DFT results

Calculations on Ba2SrO3 in I4/mmm with r2SCAN+rVV10 yield a density of 5.75 g/cm³, an energy above competing phases of 27 meV/atom and a cohesive energy of 5.36 eV/atom.

When Na3PO4 (P-421c) is measured, the cohesive energy is 3550.7 kJ/mol (enthalpy of atomisation at 298.15 K). Calculations on trisodium phosphate (Na3PO4) in P-43n (no spin) with DFT (r2SCAN) yield a density of 2.66 g/cm³ and a cohesive energy of 4.57 eV/atom.

With DFT (r2SCAN), we obtain for NaLiIn5 in P4/mmm a density of 5.90 g/cm³, an energy above competing phases of 73 meV/atom, a cohesive energy of 2.25 eV/atom and a states at Fermi level of 0.37 per eV per atom.

With DFT (r2SCAN), we obtain for Zr3Ga in I-42m a density of 6.69 g/cm³, a cohesive energy of 5.32 eV/atom and a states at Fermi level of 0.941 per eV per atom.

Calculations on Rb2K2I in P4/nmm with r2SCAN+rVV10 yield a density of 1.83 g/cm³ and a cohesive energy of 1.65 eV/atom.

With r2SCAN+rVV10, we obtain for Bi4I3Br in Cm a density of 6.82 g/cm³, an energy above competing phases of 18 meV/atom and a cohesive energy of 2.38 eV/atom.

With r2SCAN+rVV10, we obtain for NdCdOBr3 in R-3m a density of 5.47 g/cm³ and an energy above competing phases of 37 meV/atom.

Calculations on AlB2-type silver diboride with DFT (PBEsol) yield a density of 6.95 g/cm³ and a states at Fermi level of 0.30 per eV per atom.

With DFT (r2SCAN), we obtain for KTaP2O6(P2O7) in P212121 a density of 3.41 g/cm³, an energy above competing phases of -31 meV/atom and a cohesive energy of 5.62 eV/atom.

With DFT (r2SCAN), we obtain for Cs2CaSnF6 in Fm-3m a density of 4.51 g/cm³ and a cohesive energy of 4.35 eV/atom.

With DFT (r2SCAN), we obtain for Sc2Zr4TiIr3 in P4/mbm a density of 8.79 g/cm³, a cohesive energy of 6.35 eV/atom and a states at Fermi level of 0.769 per eV per atom.

Calculations on Pt2ZrSn in P63/mmc with DFT (r2SCAN) yield a density of 13.27 g/cm³, an energy above competing phases of 122 meV/atom, a cohesive energy of 6.01 eV/atom and a states at Fermi level of 0.67 per eV per atom.